| formula | system | method | remark | wavenumber of the soft transverse optical phonon polarised along a [cm^-1] | wavenumber of the soft transverse optical phonon polarised along b [cm^-1] | soft-mode wavenumber along c [cm^-1] | soft-mode share of the a-axis lattice permittivity | b-axis soft-mode contribution normalized to the b-axis ionic dielectric constant | c-axis soft-mode contribution normalized to the c-axis ionic dielectric constant |
|---|---|---|---|---|---|---|---|---|---|
| perovskite SrTiO3 with 4 Ca for Sr and 4 Zr for Ti in 8 formula units | one quasi-random cell, stress-free, space group P1, pseudocubic axes a ≤ b ≤ c | r²SCAN+rVV10 | this method missed its lab check; the perovskite cell's tilts and polarity may come from its cation order; the cell is polar, so this may be a frozen ferroelectric's response; omits the quantum motion that keeps real SrTiO3 non-polar | 77 | 105 | 105 | 0.25 | 0.10 | 0.19 |
| rutile TiO2 supercell (16 formula units) with 1 Mg and 2 Sb substituting for Ti atoms | most stable of the configurations tested, unstressed, monoclinic Cm, axes as in ideal rutile with a ≤ b | r²SCAN+rVV10 | this method missed its lab check; the rutile cell can't hold a distortion that may lower it; functionals disagree on whether it's polar; the cell is polar, so this may be a frozen ferroelectric's response; its symmetry isn't settled; undoped rutile TiO2 comes out much too soft | -11 | -11 | 37 | 0.92 | 0.92 | 0.46 |
| perovskite (BaZrO3)_8 cell with Y occupying 2 of the Ba positions and 1 more left vacant | most favourable arrangement found, vanishing stress tensor, Pmm2, pseudocubic setting with a ≤ b ≤ c | GGA-PBEsol | the same calculation in r2SCAN+rVV10 missed its lab check; the cell is polar, so this may be a frozen ferroelectric's response | 225 | 228 | 196 | 0.18 | 0.20 | 0.25 |
| perovskite SrHfO3 with 1 Zn for Hf and 1 O vacancy in 8 formula units | lowest arrangement found, stress-free, space group P1, pseudocubic axes a ≤ b ≤ c | DFT-LDA | the same calculation in r2SCAN+rVV10 missed its lab check | 130 | 201 | 213 | 0.11 | 0.14 | 0.09 |
| Ruddlesden-Popper Sr4Ti3O10 supercell (2 f.u.) in which Ba replaces 1 of the Sr atoms | stress-free, space group Amm2, the ideal Ruddlesden-Popper cell's axes a ≤ b | r²SCAN+rVV10 | this method missed its lab check | 54 | 54 | 186 | 0.42 | 0.42 | 0.22 |
| perovskite BaZrO3 with 1 Mg and 2 Ta both substituting for Zr per 8 formula units | lowest-energy config. found, stress = 0, SG P4/m, pseudocubic a ≤ b ≤ c | GGA-PBEsol | the same calculation in r2SCAN+rVV10 missed its lab check | 108 | 76 | 76 | 0.32 | 0.15 | 0.15 |
| (110) superlattice composed of the perovskites SrTiO3 and SrZrO3 | P21 structure at zero stress, 1 + 3 cation planes per period, a ≤ b (pseudocubic) | GGA-PBEsol | the same calculation in r2SCAN+rVV10 missed its lab check; the cell is polar, so this may be a frozen ferroelectric's response; omits the quantum motion that keeps real SrTiO3 non-polar | 195 | 137 | 136 | 0.34 | 0.14 | 0.12 |
| (001) superlattice composed of the perovskites BaTiO3 and BaZrO3 | 3 then 1 cation planes, unstressed, s.g. Pmc2₁, a ≤ b in pseudocubic axes | GGA-PBEsol | the same calculation in r2SCAN+rVV10 missed its lab check; the cell is polar, so this may be a frozen ferroelectric's response | 154 | 154 | 140 | 0.14 | 0.14 | 0.85 |
| SrTiO3-based perovskite alloy with 4 Bi on the Sr sublattice and 4 Sc on the Ti sublattice per 8 formula units | a single unstressed quasirandom cell of Cc symmetry, pseudocubic lattice parameters a ≤ b ≤ c | DFT-LDA | the same calculation in r2SCAN+rVV10 missed its lab check; the cell is polar, so this may be a frozen ferroelectric's response; omits the quantum motion that keeps real SrTiO3 non-polar | 21 | 21 | 21 | 0.45 | 0.71 | 0.71 |
| perovskite CaTiO3 with 1 In and 1 Nb both substituting for Ti per 8 formula units | most stable configuration found, fully relaxed, P1 symmetry, pseudocubic a ≤ b ≤ c | GGA-PBEsol | the same calculation in r2SCAN+rVV10 missed its lab check; the cell is polar, so this may be a frozen ferroelectric's response | 68 | 76 | 68 | 0.37 | 0.38 | 0.18 |
| rutile TiO2 supercell (16 formula units) with 1 In and 1 V substituting for Ti atoms | most stable of the configurations tested, unstressed, monoclinic Cm, axes as in ideal rutile with a ≤ b | DFT-LDA | the same calculation in r2SCAN+rVV10 missed its lab check; the cell is polar, so this may be a frozen ferroelectric's response; undoped rutile TiO2 comes out much too soft | 124 | 124 | 86 | 0.14 | 0.14 | 0.24 |
| perovskite BaTiO3 with 6 Nd for Ba and 6 Al for Ti in 8 formula units | one quasi-random cell, stress-free, space group Ama2, pseudocubic axes a ≤ b ≤ c | DFT-LDA | the same calculation in r2SCAN+rVV10 missed its lab check | 175 | 172 | 172 | 0.28 | 0.19 | 0.19 |